We ran r2SCAN molecular dynamics on a struck Hf lattice atom in hafnium oxide (monoclinic baddeleyite, a < b < c, β = 99°, 7-fold coordinated by O, 192-atom cell at 0 K, recoil about 3° off [001] and 31° from the nearest bond direction, path passing 1.1 Å from the O atom 1.8 Å ahead, single trajectory at 39.1 eV recoil energy) and found that its kinetic energy of the primary knock-on atom at 8.18 fs is 35.52 eV, its kinetic energy of the primary knock-on atom at 13.46 fs is 29.93 eV, its kinetic energy of the primary knock-on atom at 18.91 fs is 24.96 eV, its kinetic energy of the primary knock-on atom at 27.51 fs is 20.61 eV, its kinetic energy of the primary knock-on atom at 40.96 fs is 17.40 eV and its kinetic energy of the primary knock-on atom at 61.93 fs is 10.67 eV.